DFT results

compound; symmetry; system; theory; remark; result
AlCo12Fe10In; C2/m; -; GGA-PBEsol; -; "DOS near EF (about ±0.4 eV) 0.790 states/eV per atom; spin polarisation near the Fermi level -56.29 %; largest atomic spin magnetic moment 2.798 Bohr magnetons; formation energy referenced to the Immm phases of Fe5Co6In and Fe5Co6Al 2.082 meV atom⁻¹"
OSrY; P-1; neutral vacant strontium site (12-fold site), 36-atom supercell, elemental reference states; r²SCAN; -; ΔEf 1.08 eV
As4B5Ga3N4; Cm; -; AM05; doubtful; DOS near EF (about ±0.4 eV) 0.130 states/eV per atom
Ag2Ba2InS2Se4Y; C2/m; -; rSCAN; doubtful: it includes the strain energy of another functional's geometry; formation enthalpy -1.47 eV atom⁻¹